Computed values

With PBEsol on HSE06 geometries, we obtain for the N_Si-Se_Si complex in diamond cubic Si (Fd-3m) (charge 0, spin 1/2, about C3v symmetry, nucleus: Si with 1 N at 1.83 Å and 3 Si at 2.36 to 2.43 Å, 4.62 Å from the atom with the most spin, mean of 3 alike) (remark: the cell is far too small for this state; sensitive to the k-mesh) a spin density integrated over the atom's Voronoi cell of 0.019 electrons.
With r²SCAN on HSE06 geometries, we obtain for Zn on Si's site in zinc-blende SiGe (F-43m) (an ordered alloy, charge 0, spin 1, about C3v symmetry, nucleus: Si with 4 Ge at 2.39 to 2.41 Å, 4.68 Å from the atom with the most spin, mean of 3 alike) (remark: probably depends on the cell's size; the isotropic part lacks core polarization) an isotropic hyperfine constant a(²⁹Si) of -2.73 MHz and an anisotropic part b of the silicon-29 hyperfine interaction (where A∥ = a + 2b) of -1.06 MHz.
With LAK on r²SCAN geometries, we obtain for an O atom (bonded to 3 In at 2.07 to 2.15 Å) in amorphous indium zinc oxide with an atomic In:Zn ratio of 5:1 (pristine, quenched model 6) (remark: such values missed their lab check; a learned potential made the glass) a C_Q(¹⁷O) of 3.68 MHz.
With r²SCAN, we obtain for an In atom (neighbours O at 2.06, 2.13 and 2.19 Å; nearest metal Ga at 3.12 Å; 2.06 Å from the defect) with the most spin in its sphere at an O vacancy (charge +1; the missing O was bonded to 1 In and 2 Ga; nearest metals In at 2.1 Å, Ga at 2.2 Å, Ga at 2.4 Å, Ga at 2.8 Å and Ga at 2.8 Å) in amorphous In-Ga oxide (In:Ga = 1:5) (remark: not checked against measurements; a learned potential made the glass; this method's Ga and In couplings were 30 to 70% too small in two measured radicals; the isotropic part lacks core polarization; this form is never the stable one in HSE06) a ¹¹⁵In hyperfine tensor average (Axx + Ayy + Azz)/3 of 6729 MHz, a smallest-magnitude eigenvalue of the In-115 hyperfine matrix of 6645 MHz, a ¹¹⁵In hyperfine coupling tensor principal component (intermediate in magnitude) of 6648 MHz and an A_max(¹¹⁵In) (hyperfine principal value of largest magnitude) of 6893 MHz.